At the PBE level, orthorhombic GeNiTi in Pnma (+2.4% biaxial strain in the (010) plane) shows a computed band gap of 0.00 eV.

At the PBE level, tetragonal InN4Sc3 in P4/mmm shows a volume of 11.9 Å³/atom.

At the PBE level, trigonal In3P2Sb in P3m1 (remark: doubtful) shows an elastic constant C44 of 21.89 GPa, a Poisson's ratio (Hill average) of 0.310, a Vickers hardness (empirical estimate) of 3.244 GPa, a longitudinal speed of sound in a polycrystal of 3.967 km/s, a transverse speed of sound in a polycrystal of 2.083 km/s and an elastic Debye temperature of 224.4 K.

At the HSEsol level, monoclinic O6Si2Sn in C2 (-2.4% biaxial strain in the (010) plane) shows a computed band gap of 5.06 eV.